According to GAM, a (11-20) slab of W-Mo-Ru compound WMo2Ru3 (P-6m2, #187) (8.2 Å thick) (remark: doubtful: it includes the strain energy of another functional's geometry) has a surface energy per unit area of 3.1 J m⁻².

According to mBEEF, a (001) slab of Ag-Al compound Ag6Al (C2/m, #12) (6.3 Å thick) (remark: doubtful: it includes the strain energy of another functional's geometry) has a surface energy per unit area of 0.8 J m⁻².

At the PET-MAD-S 1.6 (machine-learned potential) level, a (10-11) slab of Y-Rh-Au compound Y4Rh2Au (R-3m, #166) (12.4 Å thick) shows a surface energy per unit area of 1.2 J m⁻².

According to DFT (PBEsol), the (100) surface of Ag2Te2Se (C2/m) (6.9 Å film) has a surface energy per unit area of 0.5 J m⁻².

According to DFT (r2SCAN), the (0001) surface of VSn2 (P6222) (4.9 Å film) has a surface energy per unit area of 0.7 J m⁻².

According to DFT (PBEsol), a (001) slab of Y-Au compound YAu3 (Pmmn, #59) (10.2 Å thick) has a surface energy per unit area of 1.4 J m⁻².

According to DFT (PBEsol), a (100) slab of Ag-In compound AgIn4 (I4/m, #87) (10.3 Å thick) has a surface energy per unit area of 0.6 J m⁻².

At the DFT (LDA) level, the (100) surface of Bi2Se2Te (Immm) (12.7 Å film) (remark: doubtful: it includes the strain energy of another functional's geometry) shows a surface energy per unit area of 0.4 J m⁻².

At the PET-OMat-S (machine-learned potential) level, a (11-20) slab of strontium arsenide SrAs (P-6m2, #187) (12.0 Å thick) shows a surface energy per unit area of 0.6 J m⁻².

According to HSE03, the (100) surface of Mg3Zn2 (Immm) (4.4 Å film) (remark: doubtful: it includes the strain energy of another functional's geometry) has a surface energy per unit area of 0.8 J m⁻².

At the HISS level, the (100) surface of ZnAl (P4/nmm) (4.2 Å film) (remark: doubtful: it includes the strain energy of another functional's geometry) shows a surface energy per unit area of 1.1 J m⁻².

At the hybrid DFT (HSE06) level, a (11-20) slab of Co-Cu compound CoCu2 (P-6m2, #187) (6.2 Å thick) (remark: doubtful: it includes the strain energy of another functional's geometry) shows a surface energy per unit area of 1.5 J m⁻².

At the DFT (PBEsol) level, a (100) slab of yttrium iron boride YFeB (P4/nmm, #129) (5.3 Å thick) shows a surface energy per unit area of 2.1 J m⁻².

At the r2SCAN+D3(BJ)-ATM level, a (111) slab of potassium vanadium bromide K2VBr6 (Fm-3m, #225) (11.7 Å thick) shows a surface energy per unit area of 0.1 J m⁻².

According to DFT (PBEsol), a (110) slab of Ni-Al compound NiAl5 (P4/mmm, #123) (7.9 Å thick) has a surface energy per unit area of 1.3 J m⁻².

According to DFT (LDA), a (110) slab of titanium rhodium arsenide TiRhAs (F-43m, #216) (4.1 Å thick) (remark: doubtful: it includes the strain energy of another functional's geometry) has a surface energy per unit area of 2.0 J m⁻².

According to SevenNet-0 (machine-learned potential), chromium(II) bromide (001) (P42/mnm, #136) (9.4 Å thick) has a surface energy per unit area of 0.5 J m⁻².

At the hybrid DFT (HSE06) level, a (100) slab of rubidium strontium antimonide RbSrSb (P4/nmm, #129) (14.0 Å thick) shows a surface energy per unit area of 0.4 J m⁻².

At the r2SCAN+SOC level, MgPb4S4Se (110) (C2/m, #12) (11.6 Å thick) (remark: doubtful: it includes the strain energy of another functional's geometry) shows a surface energy per unit area of 0.4 J m⁻².

At the PET-OMat-S (machine-learned potential) level, a (010) slab of magnesium rhodium telluride Mg5Rh6Te (Cmmm, #65) (19.7 Å thick) shows a surface energy per unit area of 1.5 J m⁻².

According to DFT (PBEsol), a (101) slab of nickel phosphide Ni8P (I4/mmm, #139) (9.4 Å thick) has a surface energy per unit area of 2.5 J m⁻².

At the HSE03 level, a (110) slab of Fe-Pd-Ni compound Fe4PdNi5 (Pmmm, #47) (4.1 Å thick) (remark: doubtful: it includes the strain energy of another functional's geometry) shows a surface energy per unit area of 1.8 J m⁻².

According to PET-OMAD-S+D3(BJ) (machine-learned potential), a (100) slab of cesium thallium chloride Cs2TlCl5 (I4mm, #107) (15.4 Å thick) has a surface energy per unit area of 0.2 J m⁻².

According to DFT (PBEsol), a (11-20) slab of Pt-Cu compound Pt3Cu4 (R3m, #160) (6.7 Å thick) has a surface energy per unit area of 2.2 J m⁻².